Fe1 Na1 O2 (R-3m, No. 166), AFM stacking of FM (10-11) layers by WC (remark: doubtful: it includes the strain energy of another functional's geometry) => energy relative to the ferromagnetic start 32.15 meV per Fe atom
Ni5 Te8 (C2/m, No. 12) by LDA => density of states within about 0.4 eV of the Fermi level 0.617 states/eV per atom
Al1 Zn1 (R-3m, No. 166), +3% biaxial strain in (0001), no Poisson relaxation by PBE+D3 => density of states within about 0.2 eV of the Fermi level 0.313 states/eV per atom, mean Fermi velocity 14.39 10⁵ m/s, energy relative to the unstrained cell 15.41 meV/atom, mean in-plane stress, positive in tension 4.517 GPa
Al2 Nb1 Ru3 (Cmmm, No. 65), +3.6% axial strain in the [001] direction by PBEsol => lattice constant a 4.239 Å, lattice constant b 12.62 Å, lattice constant c 3.182 Å, density 8.785 g/cm³, mean distance to the nearest neighbour 2.624 Å, shortest distance from Nb to its first shell of neighbours 2.650 Å
SnGeSc2Sb2S8 (C222), +1.5% biaxial strain in the (001) plane by PET-OMat-S (machine-learned potential) => volume 24 Å³ per atom
ordered Ge0.5Si0.5O2 (Cmmm, No. 65), +3% (001) biaxial strain by GW (G₀W₀@LDA) => calculated band gap 5.0 eV
As1 Bi1 Se2 Te1 (R3m, No. 160) by PET-MAD-S 1.6+D3(BJ) (machine-learned potential) => elastic constant C44 19.64 GPa, Poisson's ratio (Hill average) 0.301
Al1 Nb8 Ni2 Si1 (P422, No. 89) by PET-OMat-S (machine-learned potential) => shear modulus (Hill average) 77.43 GPa, Young's modulus (Hill average) 202.6 GPa, elastic constant C11 262.1 GPa, elastic constant C12 137.2 GPa, elastic constant C13 129.0 GPa, elastic constant C33 270.5 GPa